First-principles data

Q: What does DFT (LDA) give for orthorhombic Au1 Bi1 Rb2 (Cmcm) (remark: doubtful: it includes the strain energy of another functional's geometry)?
A: The E<sub>form</sub> is -0.42 eV atom⁻¹.

Task: estimate the DFT-r2SCAN result for trigonal Au1 In1 Ni2 Sn4 (P-3m1).
Answer: E<sub>form</sub> -0.14 eV atom⁻¹

Q: What does PET-MAD-S 1.6+D3(BJ) (machine-learned potential) give for rhombohedral Ra1 S1 Sr1 Te1 (R3m)?
A: The E<sub>form</sub> is -2.18 eV atom⁻¹.

Q: What does vdW-DF-C09 give for rhombohedral Ag3 Ba4 Rh1 (R-3m)?
A: The E<sub>form</sub> is -0.25 eV atom⁻¹.

Q: What does PET-MAD-S 1.6 (machine-learned potential) give for ZnTiCl6 (Fm-3m)?
A: The E<sub>form</sub> is -1.46 eV atom⁻¹.

Q: What does DFT-r2SCAN give for hexagonal C2 Sc4 Se1 Sn1 (P-6m2)?
A: The E<sub>form</sub> is -1.11 eV atom⁻¹.

Q: What does DFT-HSE06 give for trigonal Be4 Cd1 Se5 (P3m1)?
A: The E<sub>form</sub> is -0.81 eV atom⁻¹.

Task: estimate the DFT-r2SCAN result for orthorhombic B1 In4 P4 Sb1 (Imm2).
Answer: E<sub>form</sub> -0.04 eV atom⁻¹

Q: What does rVV10 give for rhombohedral Cu3 Pt2 (R-3m)?
A: The E<sub>form</sub> is -0.04 eV atom⁻¹.

Q: What does PET-OMAD-S (machine-learned potential) give for PbSnSe2 (Amm2) (remark: doubtful: it includes the strain energy of another functional's geometry)?
A: The E<sub>form</sub> is -0.46 eV atom⁻¹.

Task: estimate the r2SCAN+rVV10 result for orthorhombic Al1 Bi1 Ga1 N1 (Pmn2<sub>1</sub>).
Answer: E<sub>form</sub> -0.20 eV atom⁻¹

Task: estimate the DFT-PBEsol result for Mg2Ta2Sc (I4/mmm).
Answer: E<sub>form</sub> 0.22 eV atom⁻¹